Calculated properties

formula	symmetry	method	result
BaN2OU	P4/mmm	r2SCAN shifted to the HSE06 gap	n(E ⊥ c) at 589 nm 3.37; refractive index nc at 589 nm 2.58
Cs4BaP6O18	P31c	r2SCAN + spin-orbit coupling	valence-band spin splitting 0.00 meV; spin splitting of the conduction band 0.00 meV